Computed values

Calculations on tetragonal Ni$_{2}$CaP$_{2}$ (space group I4/mmm) with HSE06 yield a mean density of states in a window of roughly ±0.2 eV centred on E$_{F}$ of 0.306 states/eV per atom. With HSE06, we obtain for CsCu3SSe (space group P3m1) a calculated direct band gap of 3.054 eV, a m$_{h}$* (harmonic average over directions) of 0.781 m₀, a Hill-averaged shear modulus G$_{H}$ of 6.77 GPa, a Young's modulus E in the Hill approximation of 17.39 GPa, a c$_{11}$ of 24.81 GPa and a c$_{12}$ of 8.33 GPa. With r2SCAN, we obtain for rhombohedral AuLaO$_{2}$ (space group R$\bar{3}$m) (at 8 GPa) a low-frequency dielectric constant of 11.5. Calculations on monoclinic HgNa$_{2}$SiS$_{3}$Te (space group Cm) with PBEsol (remark: without LO-TO splitting) yield a highest optical phonon frequency at Γ of 533 cm-1.